Simulation summary

At the r²SCAN level, cubic indium phosphide (InP) (space group F-43m) (under (001)[110] shear, all other stress components relaxed) shows a distance between the In-P neighbours that the load stretches most (at 38.5% shear strain) of 2.932 Å.